{"formula": "As₂BiCs₅Si", "sg": "P2₁/m", "xc": "r²SCAN", "ρ [g/cc]": 4.46, "energy above the convex hull of competing phases [meV atom⁻¹]": 18, "E_coh [eV atom⁻¹]": 2.33}
{"formula": "AgGeTe₃Y", "sg": "R3m", "xc": "r²SCAN", "ρ [g/cc]": 5.85, "energy above the convex hull of competing phases [meV atom⁻¹]": 52, "E_coh [eV atom⁻¹]": 3.65}
{"formula": "CuSnTi", "sg": "P6₃mc", "xc": "r²SCAN+rVV10", "ρ [g/cc]": 7.25, "E_coh [eV atom⁻¹]": 4.39, "electronic DOS g(E_F) [per eV per atom]": 0.396}
{"formula": "Ge₃LaO₁₃PbY₃", "sg": "P6₃", "xc": "r²SCAN", "ρ [g/cc]": 6.03, "E_coh [eV atom⁻¹]": 6.01}
{"formula": "CrNiO₄", "sg": "Cmcm", "xc": "r²SCAN+U", "ρ [g/cc]": 4.19, "energy above the convex hull of competing phases [meV atom⁻¹]": -105}
{"formula": "B₄F₃₄Mg₃Sb₄Si", "sg": "R3", "xc": "r²SCAN+rVV10", "ρ [g/cc]": 3.63, "E_coh [eV atom⁻¹]": 4.73}
{"formula": "NiPt₂Ti", "sg": "P4/mmm", "xc": "r²SCAN", "ρ [g/cc]": 14.83, "energy above the convex hull of competing phases [meV atom⁻¹]": -17, "E_coh [eV atom⁻¹]": 6.00, "electronic DOS g(E_F) [per eV per atom]": 0.15}
{"formula": "ReSeTe", "sg": "F4̄3m", "xc": "r²SCAN+rVV10", "ρ [g/cc]": 9.72, "energy above the convex hull of competing phases [meV atom⁻¹]": 18, "E_coh [eV atom⁻¹]": 4.62}
{"formula": "CaGe₂HfS₆", "sg": "R3", "xc": "r²SCAN", "ρ [g/cc]": 3.83, "energy above the convex hull of competing phases [meV atom⁻¹]": 77, "E_coh [eV atom⁻¹]": 4.54}
{"formula": "IrSb", "sg": "P6₃/mmc", "xc": "r²SCAN", "ρ [g/cc]": 13.34, "energy above the convex hull of competing phases [meV atom⁻¹]": 95, "E_coh [eV atom⁻¹]": 5.07, "electronic DOS g(E_F) [per eV per atom]": 0.45}
{"formula": "In4Bi3", "sg": "Cmcm", "xc": "r²SCAN+rVV10", "ρ [g/cc]": 8.80, "energy above the convex hull of competing phases [meV atom⁻¹]": 46, "E_coh [eV atom⁻¹]": 2.59, "electronic DOS g(E_F) [per eV per atom]": 0.46}
{"formula": "Au₃Cu₃Nb₂Se₈", "sg": "P222", "xc": "r²SCAN", "ρ [g/cc]": 6.62, "energy above the convex hull of competing phases [meV atom⁻¹]": 21, "E_coh [eV atom⁻¹]": 3.95}
{"formula": "chalcopyrite CdSiAs2", "sg": "I-42d", "xc": "r²SCAN+rVV10", "ρ [g/cc]": 5.09, "energy above the convex hull of competing phases [meV atom⁻¹]": -49, "E_coh [eV atom⁻¹]": 3.26, "experimental value": "density 5.12 g/cm³ (chalcopyrite, 298 K, X-ray)"}
{"formula": "Ba₃MgS₃Te₂", "sg": "P6̄2m", "xc": "r²SCAN+rVV10", "ρ [g/cc]": 4.82, "energy above the convex hull of competing phases [meV atom⁻¹]": 27, "E_coh [eV atom⁻¹]": 4.44}
{"formula": "S₂SnTa", "sg": "R3̄m", "xc": "r²SCAN", "ρ [g/cc]": 7.08, "energy above the convex hull of competing phases [meV atom⁻¹]": 122, "E_coh [eV atom⁻¹]": 5.11, "electronic DOS g(E_F) [per eV per atom]": 0.37, "experimental value": "S2SnTa (P63/mmc): density 7.31 g/cm³ (density from cell, neutron powder diffraction)"}
{"formula": "Al₂₂C₁₄Mn₃", "sg": "P2/c", "xc": "r²SCAN", "ρ [g/cc]": 3.29, "energy above the convex hull of competing phases [meV atom⁻¹]": 44, "E_coh [eV atom⁻¹]": 5.20, "electronic DOS g(E_F) [per eV per atom]": 0.10}
{"formula": "TiW₃", "sg": "Fm3̄m", "xc": "r²SCAN", "ρ [g/cc]": 15.77, "energy above the convex hull of competing phases [meV atom⁻¹]": 35, "E_coh [eV atom⁻¹]": 7.19, "electronic DOS g(E_F) [per eV per atom]": 0.78}
{"formula": "Br₂O₃Si₂", "sg": "R3", "xc": "r²SCAN", "ρ [g/cc]": 2.97, "energy above the convex hull of competing phases [meV atom⁻¹]": 27, "E_coh [eV atom⁻¹]": 5.17}
{"formula": "Bi₃Pb", "sg": "P3̄m1", "xc": "r²SCAN+rVV10", "ρ [g/cc]": 9.98, "energy above the convex hull of competing phases [meV atom⁻¹]": 12, "E_coh [eV atom⁻¹]": 2.67, "electronic DOS g(E_F) [per eV per atom]": 0.10}
{"formula": "SbTe", "sg": "R3̄m", "xc": "rev-vdW-DF2", "ρ [g/cc]": 6.12, "energy above the convex hull of competing phases [meV atom⁻¹]": 16, "electronic DOS g(E_F) [per eV per atom]": 0.02}
{"formula": "ordered LiW₂O₄I₁.₅Br₃.₅", "sg": "P1̄", "xc": "r²SCAN", "ρ [g/cc]": 5.12, "energy above the convex hull of competing phases [meV atom⁻¹]": 24, "E_coh [eV atom⁻¹]": 4.45}
{"formula": "double perovskite Ba2MnWO6", "sg": "Fm-3m", "xc": "r²SCAN+U", "ρ [g/cc]": 7.28, "energy above the convex hull of competing phases [meV atom⁻¹]": -59}
{"formula": "Cs2Cr2Te3", "sg": "P-1", "xc": "r²SCAN", "ρ [g/cc]": 4.35, "energy above the convex hull of competing phases [meV atom⁻¹]": 58, "E_coh [eV atom⁻¹]": 2.90}
{"formula": "LaSbTeY", "sg": "R3m", "xc": "r²SCAN+rVV10", "ρ [g/cc]": 6.23, "energy above the convex hull of competing phases [meV atom⁻¹]": 13, "E_coh [eV atom⁻¹]": 5.08, "electronic DOS g(E_F) [per eV per atom]": 0.42}
{"formula": "Ac₂O₃", "sg": "Cmcm", "xc": "r²SCAN", "ρ [g/cc]": 9.04, "energy above the convex hull of competing phases [meV atom⁻¹]": 14, "E_coh [eV atom⁻¹]": 6.69, "experimental value": "Ac2O3 (hexagonal La2O3 type, P-3m1): density 9.19 g/cm³ (X-ray diffraction)"}
{"formula": "Po₂Te", "sg": "P3̄m1", "xc": "optB86b-vdW", "ρ [g/cc]": 8.57, "electronic DOS g(E_F) [per eV per atom]": 0.49}
{"formula": "CoNiO₃", "sg": "R3̄", "xc": "r²SCAN+U", "ρ [g/cc]": 6.21, "energy above the convex hull of competing phases [meV atom⁻¹]": 63, "electronic DOS g(E_F) [per eV per atom]": 0.31}
{"formula": "Nb6InGa", "sg": "Pm-3", "xc": "r²SCAN", "ρ [g/cc]": 8.58, "energy above the convex hull of competing phases [meV atom⁻¹]": 50, "E_coh [eV atom⁻¹]": 5.61, "electronic DOS g(E_F) [per eV per atom]": 1.57}
{"formula": "Mg₁₃S₆Se₇", "sg": "R3̄", "xc": "PBEsol", "ρ [g/cc]": 3.58, "energy above the convex hull of competing phases [meV atom⁻¹]": 11}
{"formula": "GeLu₅Pb₃", "sg": "C2/m", "xc": "r²SCAN", "ρ [g/cc]": 10.96, "energy above the convex hull of competing phases [meV atom⁻¹]": 2, "E_coh [eV atom⁻¹]": 4.44, "electronic DOS g(E_F) [per eV per atom]": 0.32}
{"formula": "Be₃Ru", "sg": "P2₁/c", "xc": "r²SCAN", "ρ [g/cc]": 5.92, "energy above the convex hull of competing phases [meV atom⁻¹]": 24, "E_coh [eV atom⁻¹]": 4.80}
{"formula": "stannite Cu₂HgSiTe₄", "xc": "r²SCAN", "ρ [g/cc]": 6.43, "energy above the convex hull of competing phases [meV atom⁻¹]": 0, "E_coh [eV atom⁻¹]": 2.90, "experimental value": "density 6.5416 g/cm³ (tetragonal, calculated from X-ray cell)"}